Calculated properties

## CdBr2·H2O (space group Pnma, #62)
r2SCAN+rVV10 results
mean atomic volume: 18.6 A^3/atom

## CaAs2O6 (space group P-31m, #162)
r2SCAN with independent particles and G0W0's gap, where absorption reaches 1 per μm results
remark: by direct transitions alone, 0.32 eV above the indirect gap
absorption onset (α = 1 μm⁻¹): 6.99 eV

## BaGaH5 (space group F-43m, #216), start: r²SCAN
GW (G₀W₀@r2SCAN) results
calculated E_gap: 4.31 eV

## Ti2NH (space group R-3m, #166)
DFT (r2SCAN) results
magnetic moment per atom: 0.00 μB per atom

## YAgS2 (space group R-3m, #166), element: Ag
PBEsol, harmonic results
lowest non-acoustic phonon frequency at Γ using the PBEsol functional (negative values denote imaginary modes): 42 cm-1
highest Γ-point phonon frequency without LO-TO splitting (PBEsol): 273 cm-1
minimum phonon wavenumber over wave vectors that double the unit cell (DFT-PBEsol, negative when imaginary): -32 cm-1
PBEsol minimum phonon frequency ω_min (negative if imaginary, otherwise set to 0): -32 cm-1
upper edge of the PBEsol phonon spectrum: 297 cm-1

## Nb4SnB2S (space group P-6m2, #187)
PBEsol, quasi-harmonic to first order results
direction-averaged linear CTE at 300 K from PBEsol: 6.4 ×10⁻⁶ K⁻¹
mean linear CTE (300–1000 K, PBEsol): 7.2 ×10⁻⁶ K⁻¹
average Grüneisen parameter at 300 K (PBEsol): 1.49

## ZrAgAl (space group F-43m)
PET-OMAD, Reuss's bound at 300 K (on a structure that the potential relaxed and DFT didn't) results
KR (300 K, MLIP): 103 GPa

## VW4 (space group I4/m, #87)
DFT (r2SCAN) results
volumetric mass density: 17.01 g/cm3
energy above the convex hull of competing phases: 4 meV/atom
cohesive energy: 7.38 eV/atom
D(EF): 0.38 per eV per atom

## Na3BaHg2 (space group P6/mmm, #191)
DFT (r2SCAN) results
magnetic moment per atom: 0.00 μB per atom

## Cs3VO4 (space group Imm2, #44)
r2SCAN+rVV10 results
mean atomic volume: 23.1 A^3/atom

## Pd2PtH2 (space group I-4m2, #119)
DFT-PBEsol results
mean atomic volume: 10.3 A^3/atom

## CsRbP2H4 (space group Pm, #6)
hybrid DFT (HSE06) results
heat of formation: -0.32 eV/atom